According to vdW-DF-cx, monoclinic CdAg2SiS3Te [Cm] (+2.4% biaxial strain in the (001) plane) has a calculated Eg of 0.4 eV.
According to r²SCAN, monoclinic ordered Ba1.5Sr1.25Ca0.25Mg [C2/m] (-1% biaxial strain in the (010) plane) has an average volume per atom of 49 Å3/atom.
According to WC, tetragonal AlAu3Sr2Ge4 [P-4m2] (+0.8% uniaxial strain along [001]) has a density of electronic states g(E) within roughly 0.2 eV on either side of the Fermi level of 0.312 states/eV per atom.
At the HSE06+D3(BJ) level, monoclinic C6H2Cl2O4 [P21/c] (at 3 GPa) shows a CBM effective mass of 2.54 m0.
According to r²SCAN+D3(BJ), CrB-type zirconium monosilicide has a density of electronic states g(E) within roughly 0.2 eV on either side of the Fermi level of 0.252 states/eV per atom and a mean Fermi velocity ⟨vF⟩ of 5.167 10⁵ m/s.
According to AFQMC, tetragonal CClN [I4mm] has a cohesive energy Ec of 4.233 eV per atom.
According to GGA-PBEsol, monoclinic ordered AlSe0.5S0.5 [P2/m] has a bulk modulus B of 30 GPa.
According to TASK, Ge4SSe2Te [Pm] (+1.5% shear strain between [010] and [100]) has a calculated minimum direct energy gap of 1.201 eV.